crystal  space group  case  method  enthalpy with the P3121 phase taken as zero [meV atom⁻¹]
BO4P  P2_1  under 15 GPa  DFT-PBE  62.62